With ωB97M-V//r2SCAN+rVV10, we obtain for the etch step (*Si)Si(OH)3 + H2O(g) → *SiH + Si(OH)4(g) (H2O breaking the last Si-Si back bond) on Si(111) with one H bonded to every outermost Si atom (1.15 nm² supercell) (remark: not checked against measurements; the reference surface relaxed to a lower form) an adsorption energy before reaction (negative if bound) of -0.47 eV, an energy change of reaction, separated reactants to products after desorption of -0.87 eV, an energy of the adsorbed product state with respect to the separated reactants of -1.15 eV and an energy of the desorbed gaseous product relative to its adsorbed state of 0.28 eV.

With ωB97M-V//r2SCAN+rVV10, we obtain for the reaction O-SiMe3* + NH3 → O-H* + SiMe3(NH2) (inhibitor's displacement; following O-H* + SiMe3(NMe2) → O-SiMe3* + HNMe2; the grafted Si is bonded to one O of the surface) on low-cristobalite SiO2(101) with 4.9 single silanol groups per square nanometre (1.63 nm² supercell) (remark: not checked against measurements) an adsorption energy before reaction (negative if bound) of -0.65 eV, an energy change on going from the separated reactants to the separated products of 1.07 eV, a pre-desorption reaction energy, from separated reactants to adsorbed products of 0.26 eV and an energy needed to release the adsorbed product into the gas phase of 0.81 eV.